First-principles data

| Formula | Space group | Functional | Remark | Result |
|---|---|---|---|---|
| Ca2ZnNSb | P2_1/m | MACE-MPA-0 (machine-learned potential) | - | GH 24.83 GPa; Young's modulus (Voigt–Reuss–Hill average) 64.12 GPa; Γ-point frequency of the computational cell's topmost phonon branch 556.6 cm⁻¹; Hill-averaged Poisson ratio 0.291; aggregate compressional wave velocity VP 4.449 km s⁻¹; polycrystalline transverse sound velocity 2.414 km s⁻¹ |
| CdZnGe2As4 | I-4 | DFT-PBEsol | - | GH 33.25 GPa; Young's modulus (Voigt–Reuss–Hill average) 85.01 GPa; stiffness matrix element C11 94.94 GPa; stiffness matrix element C12 48.48 GPa; stiffness matrix element C13 49.52 GPa; stiffness matrix element C33 90.89 GPa |
| La4SiAs2Se | P2/m | DFT-PBEsol | - | GH 38.47 GPa; Young's modulus (Voigt–Reuss–Hill average) 97.25 GPa; Hill-averaged Poisson ratio 0.264 |
| RbZn2BO3Cl2 | R32 | SevenNet-l3i5 (machine-learned potential) | - | GH 12.89 GPa; Young's modulus (Voigt–Reuss–Hill average) 33.80 GPa; stiffness matrix element C11 82.26 GPa; stiffness matrix element C12 33.93 GPa; stiffness matrix element C13 16.41 GPa; stiffness matrix element C33 25.38 GPa |
| Cr2CoNi5 | I4/mmm | PET-OMat-S (machine-learned potential) | - | GH 104.5 GPa; Young's modulus (Voigt–Reuss–Hill average) 264.9 GPa; Γ-point frequency of the computational cell's topmost phonon branch 294.6 cm⁻¹; mixing energy relative to CrNi3 and CrCo3 in the Pm-3m structure 13.13 meV per atom; Hill-averaged Poisson ratio 0.268; aggregate compressional wave velocity VP 6.181 km s⁻¹ |
| Ba4SrCaO6 | C2/m | rigid-ion Morse (force field) | - | GH 34.29 GPa; Young's modulus (Voigt–Reuss–Hill average) 87.45 GPa; Γ-point frequency of the computational cell's topmost phonon branch 457.1 cm⁻¹; mixing energy relative to Sr5CaO6 and Ba5CaO6 in the C2/m structure 9.922 meV per atom; Hill-averaged Poisson ratio 0.275; aggregate compressional wave velocity VP 4.413 km s⁻¹ |
| BaIrGeO6 | P312 | MACE-MPA-0 (machine-learned potential) | not the ground state | GH 30.79 GPa; Young's modulus (Voigt–Reuss–Hill average) 82.55 GPa; stiffness matrix element C11 156.7 GPa; stiffness matrix element C12 83.48 GPa; stiffness matrix element C13 53.97 GPa; stiffness matrix element C33 107.2 GPa |
| Cd4ZnSe5 | I-4 | PET-OMat-S (machine-learned potential) | - | GH 17.68 GPa; Young's modulus (Voigt–Reuss–Hill average) 47.05 GPa; stiffness matrix element C11 65.33 GPa; stiffness matrix element C12 34.10 GPa; stiffness matrix element C13 39.12 GPa; stiffness matrix element C33 60.65 GPa |
| CsRbK2Pt2Te4 | C2 | SOGGA11 | - | GH 5.86 GPa; Young's modulus (Voigt–Reuss–Hill average) 15.49 GPa; Γ-point frequency of the computational cell's topmost phonon branch 175.3 cm⁻¹; Hill-averaged Poisson ratio 0.322; aggregate compressional wave velocity VP 2.162 km s⁻¹; polycrystalline transverse sound velocity 1.107 km s⁻¹ |
| Rh8Ni6SnGe | Cmmm | MACE-MPA-0 (machine-learned potential) | - | GH 75.61 GPa; Young's modulus (Voigt–Reuss–Hill average) 202.7 GPa; Γ-point frequency of the computational cell's topmost phonon branch 238.7 cm⁻¹; mixing energy relative to Rh4Ni3Ge and Rh4Ni3Sn in the I4/mmm structure 9.641 meV per atom; Hill-averaged Poisson ratio 0.340; aggregate compressional wave velocity VP 5.418 km s⁻¹ |
| SrCaS2 | I41/amd | MACE-MPA-0 (machine-learned potential) | - | GH 35.96 GPa; Young's modulus (Voigt–Reuss–Hill average) 88.32 GPa; stiffness matrix element C11 114.8 GPa; stiffness matrix element C12 22.41 GPa; stiffness matrix element C13 22.59 GPa; stiffness matrix element C33 122.2 GPa |
| La3MnGaS7 | P6_3 | MACE-MPA-0 (machine-learned potential) | not the ground state | GH 25.08 GPa; Young's modulus (Voigt–Reuss–Hill average) 64.30 GPa; stiffness matrix element C11 87.70 GPa; stiffness matrix element C12 27.36 GPa; stiffness matrix element C13 39.95 GPa; stiffness matrix element C33 56.99 GPa |
| Ba2SrCaTe4 | P2/m | DFT-PBEsol | - | GH 19.89 GPa; Young's modulus (Voigt–Reuss–Hill average) 50.13 GPa; Hill-averaged Poisson ratio 0.260 |
| TaW3Nb | Fmm2 | PET-MAD-S 1.6 (machine-learned potential) | - | GH 82.97 GPa; Young's modulus (Voigt–Reuss–Hill average) 217.4 GPa; Hill-averaged Poisson ratio 0.310; aggregate compressional wave velocity VP 4.287 km s⁻¹; polycrystalline transverse sound velocity 2.248 km s⁻¹; Debye temperature derived from elastic moduli 292.9 K |
| Ti4GaGeN2 | P-6m2 | PET-OMAD-S (machine-learned potential) | - | GH 97.47 GPa; Young's modulus (Voigt–Reuss–Hill average) 242.0 GPa; stiffness matrix element C11 264.8 GPa; stiffness matrix element C12 88.45 GPa; stiffness matrix element C13 106.8 GPa; stiffness matrix element C33 270.5 GPa |
| SrThCl6 | R-3 | PET-OMat-S+D3(BJ) (machine-learned potential) | - | GH 7.13 GPa; Young's modulus (Voigt–Reuss–Hill average) 18.74 GPa; stiffness matrix element C11 25.84 GPa; stiffness matrix element C12 10.98 GPa; stiffness matrix element C13 13.23 GPa; stiffness matrix element C33 23.92 GPa |